Computed values

| Compound | Space group | System | Theory | λep |
|---|---|---|---|---|
| ZrMo7 | P4/mmm | - | linear response in r2SCAN | 0.35 |
| Nb₃GaC₂ | P6₃/mmc | - | linear response in r2SCAN | 0.532 |
| Sm₂MgCu₂ | P4/mbm | - | linear response in r2SCAN | 0.60 |
| Sr₂CuGa | Amm2 | spin-orbit: if heavy | linear response in r2SCAN | 0.46 |
| ZrTi2Ga4 | I4/mmm | - | linear response in r2SCAN | 0.44 |
| Ti₂Ga₃Al | I4̄m2 | spin-orbit: if heavy | linear response in r2SCAN | 0.181 |
| Zr₂Cu₂Zn₁₅ | R3̄m | - | linear response in r2SCAN | 0.37 |
| V₂GeC MAX phase | - | - | linear response in r2SCAN | 0.48 |
| Zr₅C₄O | R3̄m | - | linear response in r2SCAN | 1.11 |
| Sc5O6 | C2/m | - | linear response in r2SCAN | 0.595 |
| Tc₂Si | I4/mmm | - | linear response in PBEsol | 0.43 |
| Y₈As₄S₃ | C2/m | - | linear response in r2SCAN | 0.36 |
| Sc₄TiN₅ | I4/m | - | linear response in r2SCAN | 0.34 |
| NdRu₂B₂ | Fddd | - | linear response in r2SCAN | 0.48 |
| ZrGeSi | C2/c | - | linear response in r2SCAN | 0.41 |
| La₃ZnO | Imma | - | linear response in r2SCAN | 0.75 |